First-principles data

bare (0001) β-Si₃N₄, Cl atom (bonded to Al, and to Si of the surface; one of 2 alike) of intact adsorbed AlCl3, adsorbate coverage of 0.67 per nm² / HSE06 ΔSCF on r²SCAN+rVV10 geometries (remark: not checked against measurements; the surface is metastable, as it has a lower form; at best metastable, as a reacted form is lower) / Cl 2p3/2 binding energy shift relative to Cl bonded to Al in gas-phase AlCl₃ -0.04 eV
amorphous Al₂O₃ bearing 7.2 OH groups per square nanometer, Cl atom (no bond to the surface; accepting 3 H bonds from O) of reacted SiMe3Cl (split into C3H9Si (on O) and Cl (with no bond to the surface)), adsorbate coverage of 0.90 per nm² / r²SCAN ΔSCF on r²SCAN+rVV10 geometries (remark: not checked against measurements; one small patch, and a learned potential made the glass; the surface is metastable, as it has a lower form; other products may be lower) / Cl 2p3/2 binding energy shift relative to Cl bonded to Si in gas-phase trimethylchlorosilane -2.15 eV / initial-state part of the Cl 2p3/2 shift (relative to Cl bonded to Si in gaseous SiMe3Cl) -0.98 eV / final-state (screening) part of the Cl 2p3/2 shift (relative to Cl bonded to Si in gaseous SiMe3Cl) -1.17 eV
bare Ru(0001) slab, Cl atom (bonded to Si; one of 4 alike) of intact adsorbed Si2Cl6, adsorbate coverage of 0.99 per nm² / PBEsol ΔSCF on r²SCAN+rVV10 geometries (remark: not checked against measurements; at best metastable, as a reacted form is lower; a charge-transfer final state, so the main line may lie higher) / Cl 2p3/2 binding energy plus the adsorbate-free surface's work function minus the 2p3/2 binding energy of Cl bonded to Si in gaseous Si₂Cl₆ -0.98 eV
hydroxylated monoclinic HfO2(-111), with 2.3 terminal OH and 2.3 bridging OH per nm², Cl atom (in ClHHfO; bonded to Hf) of the adsorbed product of the step (O)2HfCl2* + H2O → (O)2HfCl(OH)* + HCl (earlier: HfCl4 binds at O-H and loses Cl as HCl, then the grafted group loses Cl as HCl to another O-H), coverage 0.76 per nm² / PBEsol ΔSCF on r²SCAN+rVV10 geometries (remark: not checked against measurements; the product may have lower forms) / Cl 2p3/2 binding energy shift relative to Cl bonded to Hf in gas-phase HfCl₄ -1.85 eV
bare RuAl(110), Cl atom (in Cl3OW; bonded to W, and to Ru of the surface) of reacted WOCl4 (split into Cl3OW (on Al and Ru) and Cl (on Al and Ru)), coverage 1.00 per nm² / PBEsol ΔSCF on r²SCAN+rVV10 geometries (remark: not checked against measurements; other products may be lower) / Cl 2p3/2 binding energy plus the adsorbate-free surface's work function minus the 2p3/2 binding energy of Cl bonded to W in gaseous WOCl₄ -2.01 eV
AlN(0001), with three F for every four top Al atoms, Cl atom (in AlCl2; bonded to Al, and to Al of the surface) of reacted AlCl3 (split into AlCl2 (on Al and F) and Cl (on Al)), coverage 1.00 per nm² / HSE06 ΔSCF on r²SCAN+rVV10 geometries (remark: not checked against measurements; the slab has an unscreened polarization field; other products may be lower) / Cl 2p3/2 binding energy shift relative to Cl bonded to Al in gas-phase AlCl₃ -0.06 eV
Mo(110), with half a layer of O in threefold hollows (2×1), Cl atom (in Cl2Ti; bonded to Ti, and to Mo of the surface) of reacted TiCl4 (split into Cl2Ti (on Mo and O) and 2 × Cl (on Mo)), coverage 0.89 per nm² / RPBE ΔSCF on r²SCAN+rVV10 geometries (remark: not checked against measurements; other products may be lower) / Cl 2p3/2 binding energy plus the adsorbate-free surface's work function minus the 2p3/2 binding energy of Cl bonded to Ti in gaseous TiCl₄ -2.00 eV
bare Rh(111), Cl atom (bonded to 3 Rh of the surface) of the adsorbed product of the step TiCl4 → TiCl3* + Cl*, coverage 1.01 per nm² / PBEsol ΔSCF on r²SCAN+rVV10 geometries (remark: not checked against measurements; the product may have lower forms) / Cl 2p3/2 binding energy plus the adsorbate-free surface's work function minus the 2p3/2 binding energy of Cl bonded to Ti in gaseous TiCl₄ -2.07 eV